| crystal | space group | case | lab value | functional | remark | result |
|---|---|---|---|---|---|---|
| hexagonal aluminum monoxycarbide | P-6m2 | neutral V_{C} defect, simulation box of 32 atoms | - | r²SCAN | - | mean radial displacement of the defect's first coordination shell (positive outward) 0.016 Å; max. displacement of host atoms 0.063 Å |
| Sc2InN3 | - | (001)-oriented film, t_film ≈ 10 Å, surface ∥ parent {110}_cubic, outermost Sc → Al | - | HSE06 | - | ionization energy 5.46 eV |
| BiSbTe3 | - | sheet | - | r²SCAN | doubtful: it includes the strain energy of another functional's geometry | heat of formation -0.19 eV per atom |
| GeSiO4 | P-421m | (100) surface, 4.3 Å film | - | LDA | doubtful: it includes the strain energy of another functional's geometry | surface energy 1.46 J m⁻² |
| B1 zirconium nitride | - | (1 1 0) surface plane, 8.1 Å thick layer | - | PBEsol | - | average DOS within approximately ±0.2 eV of the Fermi level 0.531 states/eV per atom |
| trigonal ordered In0.5Al0.5P0.5As0.5 | P3m1 | (11-20) surface plane, 6.1 Å thick layer | - | PBE+D3(BJ) | - | ionization energy 5.45 eV |
| trigonal ordered Mg0.5Zn0.5S0.75Se0.25 | P3m1 | Br_{Se} defect, at a (0001) biaxial strain of +1.6% (ordered structure's axes), site fraction 1/4 | - | PBEsol | doubtful | theoretical widest band gap in the vicinity of the Fermi level 1.993 eV |
| cristobalite-type aluminum phosphate | I-4 | - | AlPO4 (hexagonal, P3121): formation enthalpy -2.9936 eV/atom (298 K) | PBE | - | heat of formation -2.63 eV per atom |
| tetragonal indium | I4/mmm | (1 1 0) surface plane, 9.7 Å thick layer | In (I4/mmm): mean surface energy 0.6 J/m² | PBE | - | surface energy 0.33 J m⁻² |
| α-Ta2C | P-3m1 | (10-10) surface, 8.1 Å film | - | PBE | - | mean nearest-neighbour (NN) spacing 2.152 Å; slab thickness between the outermost nuclei 6.757 Å; minimum nearest-neighbour distance 2.104 Å |
| hexagonal boron arsenide | P-6m2 | 2D slab, 1-layer-thick film | - | rev-vdW-DF2 | - | conduction band minimum below the vacuum level 4.24 eV |
| Hf4Al2CN | P-3m1 | (11-20) surface, 8.0 Å film | - | PBE | - | WF 3.21 eV |
| Mo2Se3Te | P3m1 | neutral F interstitial, 24-atom cell | - | PBE+D2 | doubtful: the moment doesn't fit the electron count, so bands are partly filled on this k-mesh | total magnetization of the cell 0.875 Bohr magnetons; maximum spin magnetic moment on a single atom 0.173 Bohr magnetons |
| hexagonal RbTiPBr2 | P-6m2 | neutral Ti_{P} defect, relative to the pure elements, supercell of 35 atoms | - | PBEsol | - | energy of formation 2.71 eV |
| trigonal ordered Ga0.5Al0.5N | P3m1 | (11-20) surface plane, 4.7 Å thick layer | - | PBEsol | - | mean nearest-neighbour (NN) spacing 1.843 Å; slab thickness between the outermost nuclei 3.239 Å; minimum nearest-neighbour distance 1.802 Å |
| Ba3SrSn4O8 | P1 | - | - | SevenNet-l3i5+D3(BJ) (machine-learned potential) | - | incompressibility 46 GPa |